When molybdenum(III) sulfide [#11] is calculated with r2SCAN meta-GGA, the E_form is -0.82 eV/atom. In the lab, it shows a formation enthalpy of -427 kJ/mol (298 K).
When Ti5Rh6Sn6 [#166] is calculated with r2SCAN meta-GGA, the E_form is -0.67 eV/atom.
We ran r²SCAN0 on elpasolite Cs2KAlF6 and found that its calculated minimum vertical gap between the valence and conduction bands is 10.60 eV, its ρ is 4.31 g cm⁻³ and its energy above the lowest-energy combination of other phases is -34 meV atom⁻¹.
We ran GGA-PBE on CsCl-type HfOs and found that its bulk modulus is 223 GPa.
When Cs3CrF5 [#123] is calculated with r²SCAN+U (remark: the magnetic order is undecided), the largest atomic magnetic moment is 3.15 Bohr magnetons, the saturation magnetization is 0.24 T and the min(E_non-FM) − E_FM is 0.0 meV per magnetic atom.
When rocksalt common salt [#225] is calculated with HSE06 hybrid DFT, the calculated band gap E_g is 6.45 eV. As measured, it has a band gap of 8.75 eV.
We ran r²SCAN+rVV10 on BaCoS2 [Cmcm] and found that its E_form is -1.47 eV/atom.
When SrLu3Ni2Ge6 [#191] is calculated with r2SCAN meta-GGA, the calculated band gap E_g is 0.00 eV.
When GdPdAuIn [#129] is calculated with r2SCAN meta-GGA, the largest atomic magnetic moment is 7.08 Bohr magnetons, the saturation magnetization is 1.04 T, the magnitude of the spin polarisation of the Fermi-level density of states is 10 % and the min(E_non-FM) − E_FM is 6 meV per magnetic atom.
When HfCoH3 [#63] is calculated with GGA-PBE, the ρ is 10.30 g cm⁻³, the energy above the lowest-energy combination of other phases is -88 meV atom⁻¹, the cohesive energy (E_coh) is 4.02 eV/atom and the N(E_F) is 0.34 per eV per atom.
When CaFe2S4 [#125] is calculated with r2SCAN meta-GGA, the ρ is 3.11 g cm⁻³, the energy above the lowest-energy combination of other phases is 29 meV atom⁻¹ and the cohesive energy (E_coh) is 4.38 eV/atom.
We ran r2SCAN meta-GGA on cubic iron diselenide and found that its modulus of rigidity (G) is 108 GPa and its E is 251 GPa.
When LiCuS [#67] is calculated with r²SCANh, the E_form is -0.89 eV/atom.
We ran GGA-PBE on GeAs2O4F2 [#15] and found that its E_form is -1.62 eV/atom.
When La3LuHf4O14 [#166] is calculated with r²SCANh, the calculated minimum vertical gap between the valence and conduction bands is 5.25 eV, the calculated fundamental gap including spin–orbit effects is 5.16 eV, the ρ is 8.38 g cm⁻³ and the energy above the lowest-energy combination of other phases is 25 meV atom⁻¹.
We ran r2SCAN meta-GGA on MnCrS2 [#12] and found that its ρ is 4.27 g cm⁻³, its energy above the lowest-energy combination of other phases is 64 meV atom⁻¹, its cohesive energy (E_coh) is 4.11 eV/atom and its N(E_F) is 0.23 per eV per atom.